Computed values

1. In8Se, (100)-oriented film, thickness: approx. 11 Å: r²SCAN calculated electronic band gap 0.00 eV